Simulation summary

At the rev-vdW-DF2 level, the reaction TiH(N(CH3)2)2Cl* → Ti(N(CH3)2)2Cl* + H* on Al-terminated Al3Ti(110) shows a Ti-H distance in the transition state (breaking bond) of 3.04 Å, a magnitude of the transition state's imaginary frequency (rigid slab) of 606 cm-1, a net Bader charge on the adsorbate in the transition state of -1.82 e and a zero-point correction to the forward barrier of -0.10 eV.